DFT results

With r²SCAN, we obtain for TaZn₂ Laves phase a net magnetic moment of 0.0 μB per atom.
With r²SCAN, we obtain for hexagonal ErMgAu(0001) (P6̄2m) a surface energy of 1.2 J/m².
Calculations on orthorhombic Li₃Ba₃LaSm₂O₉ (C222₁) with G0W0@r²SCAN (remark: 4f levels left out) yield a calculated band gap by G0W0 of 5.02 eV.
Calculations on monoclinic Cu₂ThTi₂O₇(131̄) (C2/m) with r²SCAN yield a surface energy of 0.8 J/m².